RbSbTe₂ (R-3m), neutral Te vacancy (V_Te), pure-element reservoirs, 28-atom supercell | PET-MAD-S 1.6+D3(BJ) (machine-learned potential) | formation energy: 2.22 eV
Hf₅ZrC₃N₃ (P3m1), neutral interstitial H atom (Hᵢ), pure-element reservoirs, 36-atom supercell | HSE06 (remark: doubtful: it includes the strain energy of another functional's geometry) | formation energy: 1.31 eV